Simulation summary

formula; case; functional; remark; result
pristine α-Al₂O₃(11̄02); ordered monolayer of the amine C10H6F17N (R-NH2 → RNH2*, R = 1H,1H,2H,2H-perfluorodecyl), molecular coverage 2.74 nm⁻², 2 per periodic cell; BEEF-vdW on rev-vdW-DF2 geometries; not checked against measurements; energy of reaction per attached molecule starting from the unfunctionalised substrate and the gas (negative if downhill) -2.27 eV
bare Ni(111) surface; ordered monolayer of the thiol C11H22S (R-SH → RS* + ½ H2, R = undec-10-enyl), molecular coverage 5.5 nm⁻², 2 per periodic cell; r²SCAN+rVV10 on rev-vdW-DF2 geometries; not checked against measurements; "energy of reaction per attached molecule starting from the unfunctionalised substrate and the gas (negative if downhill) -2.67 eV; work function of the bare surface 5.02 eV"
bare NiAl(110); ordered monolayer of the amine C10H6F17N (R-NH2 → RNH2*, R = 1H,1H,2H,2H-perfluorodecyl), 3.46 molecules per nm², 2 per cell; r²SCAN+rVV10 on rev-vdW-DF2 geometries; not checked against measurements; "energy of reaction per attached molecule starting from the unfunctionalised substrate and the gas (negative if downhill) -1.76 eV; work function of the bare surface 4.87 eV"
bare WC(0001), ending in W; ordered monolayer of the amine C18H39N (R-NH2 → RNH2*, R = octadecyl), molecular coverage 5.47 nm⁻², 2 per periodic cell; optB88-vdW on rev-vdW-DF2 geometries; not checked against measurements; energy of reaction per attached molecule starting from the unfunctionalised substrate and the gas (negative if downhill) -3.10 eV
bare AlN(10-10); ordered monolayer of the carboxylic acid C12H22O2 (R-COOH → RCOO* + H*, R = undec-10-enyl, H* on a surface anion), 3.24 molecules per nm², 1 per cell; rev-vdW-DF2; not checked against measurements; "energy of reaction per attached molecule starting from the unfunctionalised substrate and the gas (negative if downhill) -5.31 eV; grafting energy per unit area from the vapour onto the ungrafted surface (negative = favourable) -17.2 eV/nm²"
bare Al(111) surface; ordered monolayer of the carboxylic acid C7HF5O2 (R-COOH → RCOO* + ½ H2, R = pentafluorophenyl), molecular coverage 3.63 nm⁻², 2 per periodic cell; BEEF-vdW on rev-vdW-DF2 geometries; "not checked against measurements; a thicker slab binds a little more weakly"; energy of reaction per attached molecule starting from the unfunctionalised substrate and the gas (negative if downhill) -2.19 eV
bare hexagonal La₂O₃(0001); ordered monolayer of the phosphonic acid C18H39O3P (R-PO(OH)2 → RPO3H* + H*, R = octadecyl, H* on a surface anion), molecular coverage 4.99 nm⁻², 2 per periodic cell; r²SCAN+rVV10 on rev-vdW-DF2 geometries; "not checked against measurements; protons moved, so the layer isn't quite the equation's product; includes a rearrangement of the surface"; energy of reaction per attached molecule starting from the unfunctionalised substrate and the gas (negative if downhill) -4.02 eV
bare wurtzite ZnO(10-10); ordered monolayer of the alcohol C12H26O (R-OH → RO* + H*, R = dodecyl, H* on a surface anion), 4.47 molecules per nm², 3 per cell; r²SCAN+rVV10 on rev-vdW-DF2 geometries; "not checked against measurements; protons moved, so the layer isn't quite the equation's product"; energy of reaction per attached molecule starting from the unfunctionalised substrate and the gas (negative if downhill) -2.40 eV
bare monoclinic ZrO2(-111); ordered monolayer of the phosphonic acid C11H25O4P (R-PO(OH)2 → RPO3H* + H*, R = 11-hydroxyundecyl, H* on a surface anion), 2.25 molecules per nm², 1 per cell; r²SCAN+rVV10 on rev-vdW-DF2 geometries; "not checked against measurements; protons moved, so the layer isn't quite the equation's product"; energy of reaction per attached molecule starting from the unfunctionalised substrate and the gas (negative if downhill) -4.57 eV
Si(111), with one OH on each top Si atom; ordered monolayer of the aminosilane C22H49NSi (O-H* + R-SiMe2(NMe2) → O-SiMe2R* + HNMe2, R = octadecyl), molecular coverage 3.13 nm⁻², 2 per periodic cell; BEEF-vdW on rev-vdW-DF2 geometries; not checked against measurements; energy of reaction per attached molecule starting from the unfunctionalised substrate and the gas (negative if downhill) -1.19 eV
bare (001) surface of the monoclinic polymorph of HfO₂; ordered monolayer of the carboxylic acid C7H5F9O2 (R-COOH → RCOO* + H*, R = 1H,1H,2H,2H-perfluorohexyl, H* on a surface anion), molecular coverage 3.79 nm⁻², 1 per periodic cell; optB88-vdW on rev-vdW-DF2 geometries; "not checked against measurements; the surface may rebuild to a lower form; includes a rearrangement of the surface"; energy of reaction per attached molecule starting from the unfunctionalised substrate and the gas (negative if downhill) -3.17 eV
bare tetragonal SrTiO3(001), TiO2-ended; ordered monolayer of the amine C12H27N (R-NH2 → RNH2*, R = dodecyl), molecular coverage 3.3 nm⁻², 1 per periodic cell; r²SCAN+rVV10 on rev-vdW-DF2 geometries; not checked against measurements; energy of reaction per attached molecule starting from the unfunctionalised substrate and the gas (negative if downhill) -2.20 eV
pristine (110) surface of rutile GeO₂; ordered monolayer of the alcohol C8H18O (R-OH → RO* + H*, R = octyl, H* on a surface anion), molecular coverage 4.2 nm⁻², 3 per periodic cell; rev-vdW-DF2; "not checked against measurements; sensitive to the slab's thickness; protons moved, so the layer isn't quite the equation's product"; "energy of reaction per attached molecule starting from the unfunctionalised substrate and the gas (negative if downhill) -1.88 eV; grafting energy per unit area from the vapour onto the ungrafted surface (negative = favourable) -7.9 eV/nm²"
hydroxylated rutile SnO2(110), with 4.7 terminal OH and 4.7 bridging OH per nm²; ordered monolayer of the aminosilane C16H37NSi (O-H* + R-SiMe2(NMe2) → O-SiMe2R* + HNMe2, R = dodecyl), 3.11 molecules per nm², 2 per cell; r²SCAN+rVV10 on rev-vdW-DF2 geometries; "not checked against measurements; sensitive to the slab's thickness"; energy of reaction per attached molecule starting from the unfunctionalised substrate and the gas (negative if downhill) -1.21 eV
bare Ag(111) surface; ordered monolayer of the phosphonic acid C11H25O4P (R-PO(OH)2 → RPO3H* + ½ H2, R = 11-hydroxyundecyl), molecular coverage 3.47 nm⁻², 1 per periodic cell; rev-vdW-DF2; not checked against measurements; "energy of reaction per attached molecule starting from the unfunctionalised substrate and the gas (negative if downhill) -1.97 eV; grafting energy per unit area from the vapour onto the ungrafted surface (negative = favourable) -6.9 eV/nm²; work function of the bare surface 4.81 eV"
bare β-Mo2N(001); ordered monolayer of the carboxylic acid C5H10O2 (R-COOH → RCOO* + ½ H2, R = butyl), 3.69 molecules per nm², 2 per cell; rev-vdW-DF2; "not checked against measurements; r2SCAN+rVV10's magnetism here may be an artefact; the uncoated surface has a lower, rebuilt form"; "energy of reaction per attached molecule starting from the unfunctionalised substrate and the gas (negative if downhill) -2.72 eV; grafting energy per unit area from the vapour onto the ungrafted surface (negative = favourable) -10.1 eV/nm²"
bare W(110); ordered monolayer of C6H6O (R-OH → RO* + ½ H2, R = phenyl), 4.72 molecules per nm², 2 per cell; optB88-vdW on rev-vdW-DF2 geometries; "not checked against measurements; a ring has leant over, and binds through its carbons"; energy of reaction per attached molecule starting from the unfunctionalised substrate and the gas (negative if downhill) -2.07 eV
clean (110) facet of RuAl; ordered monolayer of the alcohol C10H5F17O (R-OH → RO* + ½ H2, R = 1H,1H,2H,2H-perfluorodecyl), molecular coverage 2.28 nm⁻², 2 per periodic cell; r²SCAN+rVV10 on rev-vdW-DF2 geometries; "not checked against measurements; r2SCAN+rVV10's magnetism here may be an artefact"; "energy of reaction per attached molecule starting from the unfunctionalised substrate and the gas (negative if downhill) -1.83 eV; work function of the bare surface 4.82 eV"
bare Rh(111); ordered monolayer of the sulfonic acid C6H6O3S (R-SO3H → RSO3* + ½ H2, R = phenyl), 4.6 molecules per nm², 2 per cell; r²SCAN+rVV10 on rev-vdW-DF2 geometries; not checked against measurements; "energy of reaction per attached molecule starting from the unfunctionalised substrate and the gas (negative if downhill) -1.83 eV; work function of the bare surface 5.25 eV"
bare MgO(100); ordered monolayer of the alcohol C8H18O (R-OH → RO* + H*, R = octyl, H* on a surface anion), 3.25 molecules per nm², 2 per cell; optB88-vdW on rev-vdW-DF2 geometries; "not checked against measurements; protons moved, so the layer isn't quite the equation's product"; energy of reaction per attached molecule starting from the unfunctionalised substrate and the gas (negative if downhill) -1.61 eV
β-Si₃N₄(0001) surface bearing 6.0 OH and 6.0 NH per square nanometer; ordered monolayer of the silanetriol C12H25F3O3Si (O-H* + R-Si(OH)3 → O-Si(OH)2R* + H2O, R = 12,12,12-trifluorododecyl), molecular coverage 4 nm⁻², 2 per periodic cell; BEEF-vdW on rev-vdW-DF2 geometries; "not checked against measurements; the silanes aren't cross-linked; the uncoated surface has a lower, rebuilt form"; energy of reaction per attached molecule starting from the unfunctionalised substrate and the gas (negative if downhill) -0.81 eV
clean (110) facet of RuO₂; ordered monolayer of the phosphonic acid C4H11O3P (R-PO(OH)2 → RPO3H* + H*, R = butyl, H* on a surface anion), molecular coverage 2.55 nm⁻², 1 per periodic cell; optB88-vdW on rev-vdW-DF2 geometries; "not checked against measurements; r2SCAN+rVV10's magnetism here may be an artefact; without spin, though the layer may be magnetic"; energy of reaction per attached molecule starting from the unfunctionalised substrate and the gas (negative if downhill) -4.12 eV
adsorbate-free β-phase Ga₂O₃(010); ordered monolayer of the carboxylic acid C11H5F17O2 (R-COOH → RCOO* + H*, R = 1H,1H,2H,2H-perfluorodecyl, H* on a surface anion), molecular coverage 2.91 nm⁻², 2 per periodic cell; optB88-vdW on rev-vdW-DF2 geometries; "not checked against measurements; the uncoated surface has a lower, rebuilt form"; energy of reaction per attached molecule starting from the unfunctionalised substrate and the gas (negative if downhill) -3.79 eV
bare Ir(111) surface; ordered monolayer of the thiol C11H24OS (R-SH → RS* + ½ H2, R = 11-hydroxyundecyl), molecular coverage 5.24 nm⁻², 1 per periodic cell; optB88-vdW on rev-vdW-DF2 geometries; "not checked against measurements; a thicker slab probably binds a little more strongly"; energy of reaction per attached molecule starting from the unfunctionalised substrate and the gas (negative if downhill) -2.78 eV